Computed values

* Na2HF (P4/mmm): PBEsol volume 12.9 Å³/atom
* Sc3Cu4 (I4/mmm), +0.8% biaxial strain in the (001) plane: PBEsol net magnetic moment 0.09 μB/atom
* Ag4Cu3 (I4/mmm): PBEsol density of states within about 0.2 eV of the Fermi level 0.289 states/eV per atom
* A15 Cr3Rh, +0.5% biaxial strain in the (001) plane: LDA density of states within about 0.2 eV of the Fermi level 1.653 states/eV per atom
* Sc2CrCu9 (P4/mmm), on the lattice of Sc2CrNi9: AM05 density of states within about 0.4 eV of the Fermi level 0.662 states/eV per atom, spin polarisation near the Fermi level -3.22 %, largest spin moment on one atom 3.249 μB
* lime (CaO): LDA computed band gap 3.48 eV; vs experiment: band gap 6.9 eV (rocksalt)
* Rb2MoOCl5 (I4mm): HSE06 volume 28.7 Å³/atom
* SiO2 (P2_1/c): optB86b-vdW hole mass (harmonic mean over directions) 3.321 m_e
* KAsSeTe (R3m): HSE06 density 4.601 g/cm³, mean distance to the nearest neighbour 2.910 Å, lattice constant a 4.106 Å, lattice constant c 23.77 Å, mean distance from the As site to its 6 nearest neighbours 2.811 Å
* Ge3NbO8 (Cmmm): HSE06 (remark: doubtful: it includes the strain energy of another functional's geometry) formation energy -1.35 eV/atom
* Pd3NiSn2Sb6 (R-3): MACE-MPA-0 (machine-learned potential) elastic constant C44 21.65 GPa, Poisson's ratio (Hill average) 0.381, longitudinal speed of sound in a polycrystal 3.605 km/s, transverse speed of sound in a polycrystal 1.583 km/s, elastic Debye temperature 187.2 K
* LaYO2Te (I4mm): r²SCAN mean electron effective mass 4.31 m_e